Computed values

r2SCAN0 run on cubic perovskite BaSnO3 (remark: of the electrons alone, at long wavelengths) finished: refractive index = 1.96, double refraction = 0.000 [experiment: refractive index = 1.92 (cubic perovskite, single crystal, at 1800 nm)]
r2SCAN+U with independent particles and G0W0's gap, at 589 nm run on BaMnO3 (P63mc), on the r2SCAN+U structure finished: refractive index = 2.20, double refraction = 0.258
PBEsol run on Ag6Mo10O33 (P-1) (remark: it relaxed far from the starting structure; of the electrons alone, at long wavelengths) finished: refractive index = 2.37, double refraction = 0.409
HSE06+D3 run on green phase BaGd2CuO5 (remark: of the electrons alone, at long wavelengths) finished: refractive index = 2.09, double refraction = 0.0620
r2SCAN with independent particles and HSE06's gap run on rock-salt EuTe (Fm-3m), on the HSE06 structure (remark: at long wavelengths) finished: refractive index = 2.58, double refraction = 0.0795 [experiment: refractive index = 2.71 (at 4f-5d absorption edge, 2.0 eV)]
RPBE run on langasite-type Sr3Ga3TaSi2O14 (remark: of the electrons alone, at long wavelengths) finished: refractive index = 1.84, double refraction = 0.0665
BLYP run on ZnWO4 (P2/c) (remark: of the electrons alone, at long wavelengths) finished: refractive index = 2.26, double refraction = 0.209 [experiment: refractive index = 2.2]
PBEsol run on Ca3Al2Si3O12 (Ia-3d) (remark: of the electrons alone, at long wavelengths) finished: refractive index = 1.81, double refraction = 0.000 [experiment: refractive index = 1.74 (grossular garnet, at 589 nm, natural mineral)]
HSE06 run on CaF2 (Fm-3m) (remark: of the electrons alone, at long wavelengths) finished: refractive index = 1.45, double refraction = 0.000 [experiment: refractive index = 1.43 (mean index); CaF2 (Fm-3m): size of the birefringence = 0.0025 (evaporated film, from columnar microstructure, optic axis normal to film)]
PBE0 run on BaGa2Si2O8 (C2/c) (remark: of the electrons alone, at long wavelengths) finished: refractive index = 1.61, double refraction = 0.0149
r2SCAN run on t-ZrO2 (remark: of the electrons alone, at long wavelengths) finished: refractive index = 2.25, double refraction = 0.132 [experiment: ZrO2 (phase not stated): size of the birefringence = 0.07; ZrO2 (tetragonal, P42/nmc): refractive index = 2.05 (film, visible region, approximate)]
r2SCAN with spin-orbit coupling run on chalcopyrite CdSiAs2, on the r2SCAN structure (remark: by independent particles and with the shift to HSE06's gap, at long wavelengths) finished: refractive index = 3.27, double refraction = 0.0207